{"formula": "lithium peroxide (LiO)", "sg": "P6̄m2, No. 187", "case": "at 4 GPa", "xc": "r²SCAN", "relative volume change [%]": -4.101}
{"formula": "Cd2OS", "sg": "P3m1", "case": "at 1 GPa", "xc": "r²SCAN", "relative volume change [%]": -1.276}
{"formula": "ZrGaAl₂", "sg": "I4/mmm, No. 139", "case": "at 15 GPa", "xc": "r²SCAN", "relative volume change [%]": -10.31}
{"formula": "Li3NbO4", "sg": "I4/mmm", "case": "at 6 GPa", "xc": "r²SCAN", "relative volume change [%]": -4.828}
{"formula": "RbTl₂NbSe₄", "sg": "I4̄2m, No. 121", "case": "at 1 GPa", "xc": "HSE06", "relative volume change [%]": -5.211}
{"formula": "MgZnSSe", "sg": "P63mc", "case": "at 1 GPa", "xc": "r²SCAN", "relative volume change [%]": -1.527}
{"formula": "hexagonal cadmium selenide", "case": "at 0.5 GPa", "xc": "r²SCAN", "relative volume change [%]": -0.939}
{"formula": "ScBiSbInO₆", "sg": "R3, No. 146", "case": "at 4 GPa", "xc": "r²SCAN", "relative volume change [%]": -7.286}
{"formula": "Cd₄Zn₂Se₅Te", "sg": "P3m1, No. 156", "case": "at 2 GPa", "xc": "r²SCAN", "relative volume change [%]": -3.527}
{"formula": "ScAlN2", "sg": "R3m", "case": "at 6 GPa", "xc": "r²SCAN", "relative volume change [%]": -3.267}
{"formula": "Ga5P4Sb", "sg": "R3m", "case": "at 6 GPa", "xc": "r²SCAN", "relative volume change [%]": -6.456}
{"formula": "4H-SnS2", "sg": "P63mc", "case": "at 6 GPa", "xc": "r²SCAN+D3(BJ)", "relative volume change [%]": -11.72}
{"formula": "HfTiSnO₆", "sg": "P312, No. 149", "case": "at 1.5 GPa", "xc": "r²SCAN", "relative volume change [%]": -0.699}
{"formula": "MgSiO3", "sg": "R32", "case": "at 8 GPa", "xc": "r²SCAN", "relative volume change [%]": -3.214}
{"formula": "Cs₂Ba₂AsSb", "sg": "P4mm, No. 99", "case": "at 2 GPa", "xc": "r²SCAN", "relative volume change [%]": -11.10}
{"formula": "PdNi₂Sn₄", "sg": "R3̄m, No. 166", "case": "at 8 GPa", "xc": "r²SCAN", "relative volume change [%]": -6.009}
{"formula": "In₆N₃PAs₂", "sg": "P31m, No. 157", "case": "at 4 GPa", "xc": "r²SCAN", "relative volume change [%]": -4.311}
{"formula": "GaAlN2", "sg": "R-3m", "case": "at 12 GPa", "xc": "r²SCAN", "relative volume change [%]": -4.124}
{"formula": "InGaZnO4", "sg": "R3m", "case": "at 4 GPa", "xc": "r²SCAN", "relative volume change [%]": -2.101}
{"formula": "AgAuAl₂O₄", "sg": "P6̄m2, No. 187", "case": "at 5 GPa", "xc": "r²SCAN", "relative volume change [%]": -2.550}
{"formula": "rhombohedral LaGaO3", "sg": "R-3c", "case": "at 5 GPa", "xc": "r²SCAN", "relative volume change [%]": -2.482}
{"formula": "W₅Mo₄", "sg": "I4/mmm, No. 139", "case": "at 10 GPa", "xc": "r²SCAN", "relative volume change [%]": -3.083}
{"formula": "r-boron nitride", "sg": "R3m, No. 160", "case": "at 3 GPa", "xc": "r²SCAN+rVV10", "relative volume change [%]": -5.732}
{"formula": "BaMn₂Bi₂", "sg": "I4/mmm, No. 139", "case": "at 1 GPa", "xc": "r²SCAN", "relative volume change [%]": -2.517}